Computed values

DFT-PBEsol predicts that a neutral Si-site vacancy (next to 4 Si) in monoclinic GeSi3 (space group P2/m, monoclinic) (simulation box of 32 atoms) has a mean radial displacement of the defect's first coordination shell (positive outward) of -0.582 Å and a maximum change in position of a host atom of 2.110 Å.